Calculated properties

the Bethe-Salpeter equation (on r2SCAN's bands) run on rhombohedral SrCaNF (space group R3m, #160), gap: G0W0 finished: lowest singlet exciton binding energy from the Bethe–Salpeter equation = 0.386 eV, splitting between the lowest singlet and the first non-dark singlet = 0.000 meV, singlet–triplet energy gap ΔEST = 89.4 meV
the Bethe-Salpeter equation (on r2SCAN's bands) run on cubic Sr2FeH6 (space group Fm-3m, #225) finished: lowest singlet exciton binding energy from the Bethe–Salpeter equation = 1.340 eV, singlet–triplet energy gap ΔEST = 442.3 meV